Computed values

Within B3LYP-D4/C-PCM with no outer waters, [Cr(C5H7O2)(OH)(H2O)3]⁺ in aqueous solution (octahedral, quartet, ligand bound by 2 carbonyl O; ligand, in any protonation state: acetylacetonate) is found to have a length of the O–H bond to the most positive H atom of 0.972 angstrom, an E_ZPE of 526.2 kJ/mol and a CN(Cr) of 6.
[Fe(C3H2O4)(OH)(H2O)2]− in water (trigonal bipyramidal, quintet, ligand bound by 2 carboxyl O; ligand, in any protonation state: malonate) was studied in B3LYP-D4/C-PCM with no outer waters, where its length of the O–H bond to the most positive H atom equals 0.971 angstrom, its E_ZPE equals 298.0 kJ/mol and its CN(Fe) equals 5.
Within B3LYP-D4/C-PCM with no outer waters, [Pt(NH3)(OH)4(H2O)](aq) (octahedrally coordinated, singlet spin state) is found to have a length of the O–H bond to the most positive H atom of 0.976 angstrom, an E_ZPE of 311.5 kJ/mol and a CN(Pt) of 6.
the [Rh(C3H4N2)(OH)(H2O)4]²⁺ complex in water (octahedral, singlet, ligand bound by 1 ring N, protonated at ring N; ligand, in any protonation state: pyrazole) was studied in B3LYP-D4/C-PCM with no outer waters, where its length of the O–H bond to the most positive H atom equals 0.975 angstrom, its E_ZPE equals 498.3 kJ/mol and its CN(Rh) equals 6.
Within B3LYP-D4/C-PCM with no outer waters, [Hf(C4H3O6)(H2O)5]⁺ in aqueous solution (dodecahedral, singlet, ligand bound by 1 alcohol O and 2 carboxyl O, protonated at alcohol O; ligand, in any protonation state: L-tartrate) is found to have a length of the O–H bond to the most positive H atom of 0.971 angstrom, an E_ZPE of 537.1 kJ/mol and a CN(Hf) of 8.
Within B3LYP-D4/C-PCM with no outer waters, [TiO(C2H3O2)2(OH)2]2- (solvent: water) (distorted octahedral, singlet, ligand bound by 3 carboxyl O; ligand, in any protonation state: acetate) is found to have a length of the O–H bond to the most positive H atom of 0.969 angstrom, an E_ZPE of 341.1 kJ/mol and a CN(Ti) of 6.
Within B3LYP-D4/C-PCM with no outer waters, aqueous [Ti(C2H6O7P2)(H2O)4]⁺ (octahedral, doublet, ligand bound by 2 phosphoryl O, protonated at alcohol O and phosphoryl O ×2; ligand, in any protonation state: 1-hydroxyethane-1,1-diphosphonate) is found to have a length of the O–H bond to the most positive H atom of 0.972 angstrom, an E_ZPE of 544.6 kJ/mol and a CN(Ti) of 6.
Within B3LYP-D4/C-PCM with no outer waters, aqueous [Sc(C6H6O7)(H2O)4]⁺ (distorted pentagonal bipyramidal, singlet, ligand bound by 1 alcohol OH and 2 carboxyl O, protonated at carboxyl O and coordinated alcohol O; ligand, in any protonation state: citrate) is found to have a length of the O–H bond to the most positive H atom of 0.971 angstrom, an E_ZPE of 602.1 kJ/mol and a CN(Sc) of 7.